{"formula": "amorphous Si3N4 with 4.3 NH2 and 4.3 NH per nm²", "case": "reaction N-H* + MoCp2H2 → N-MoH(C5H5)2* + H2 (MoCp2H2 = bis(cyclopentadienyl)dihydridomolybdenum) at a full inhibitor layer of acetylacetone (enol) (bound by Hacac + NH2* → C5H7O2* + NH3; 3.4 per nm²), less one molecule per cell,, 1.16 nm² cell", "xc": "r2SCAN+rVV10", "remark": "a spectator ligand has slipped on or left its metal; an unconfirmed saddle; one patch of a glass that a learned potential made; the slab has a lower form", "reacting H–H distance in the transition state [Å]": 0.83, "TS bond length of the reacting Mo–N pair [Å]": 2.24, "TS bond length of the reacting N–H pair [Å]": 1.70, "TS bond length of the reacting Mo–H pair [Å]": 1.97}